formula & space group & case & functional & remark & result \\
\hline
α-Al$_2$O$_3$ & #167 & Na substituting for Al ($\mathrm{Na_{Al}}$), atoms exchanged with reservoirs of the pure elements & rev-vdW-DF2 with HSE06 band edges & not checked against measurements & energy of defect formation with the Fermi level at the gap centre 4.72 eV; stable charge state q at midgap E$_F$ -2 e \\
O vacancy with added NH near the interface of amorphous Al$_2$O$_3$ on amorphous InGaZnO$_4$ & - & distance from interface 1 into the amorphous Al$_2$O$_3$: 2.0 Å & HSE06 & one site in one model; a lower structure may be missing; includes a wider rearrangement of the stack; not checked against measurements & binding energy (positive if bound) relative to a free NH radical, charge +2 before and after 2.87 eV; NH binding energy referenced to the free radical (E$_F$ at the valence band edge E$_V$ of amorphous InGaZnO$_4$, positive if favorable) 4.14 eV; E$_{bind}$ relative to a free NH radical (E$_F$ = E$_V$ + E$_g$/2 in amorphous InGaZnO$_4$, positive if exothermic) 2.87 eV \\
TiCl$_4$ + bare rutile SnO$_2$(110) system & - & 0.78 intact molecules per nm² & HSE06-D3//r²SCAN+rVV10 & not checked against measurements; partly dissociated, with a bond stretched by over 18%; depends on the slab's thickness; at best metastable, as a reacted form is lower in r2SCAN+rVV10 & adsorbate binding energy E$_b$ (more negative = stronger binding) -2.27 eV \\
gas-phase dissociative ionization e⁻ + ZnMe(iPr) → Zn(iPr) + CH3⁺ + 2 e⁻ & - & - & B2GP-PLYP-D3(BJ)//ωB97X-D3(BJ) & not checked against measurements & reaction threshold energy from thermochemistry at 0 K 12.69 eV \\
Gd-Ta co-doped m-Hf$_{0.5}$Zr$_{0.5}$O$_2$ (P21/c), 12.5 cat% Gd and 12.5 cat% Ta & - & cell and ions relaxed to zero stress, single Hf$_{12}$Zr$_{12}$Gd$_4$Ta$_4$O$_{64}$ SQS cell & PBEsol & not checked against measurements & ⟨ε$_∞$⟩ 5.19 \\
bare monoclinic HfO2(-111) & - & ordered monolayer of the amine C8H19N (R-NH2 → RNH2*, R = octyl) & optB88-vdW on rev-vdW-DF2 geometries & this kind of calculation missed its lab check & surface coverage giving the lowest energy per molecule, out of 2.29 and 4.58 2.29 molecules/nm² \\
gas-phase dissociative ionization e⁻ + Ge(OEt)2 → Ge(OEt) + OEt⁺ (rearranged) + 2 e⁻ & - & - & ωB97M-V//ωB97X-D3(BJ) & not checked against measurements & reaction threshold energy from thermochemistry at 0 K 10.16 eV \\
polar Pca2₁ ZrO$_2$ containing Tb on 6.25% of cation sites together with compensating O-site vacancies on 1.56% of O sites & - & cell and ions relaxed to zero stress, single Zr$_{30}$Tb$_2$O$_{63}$ SQS cell & HSE06 & not checked against measurements & unit-cell parameter a 5.273 angstrom; b-axis lattice constant 5.083 angstrom; c-axis length 5.121 angstrom \\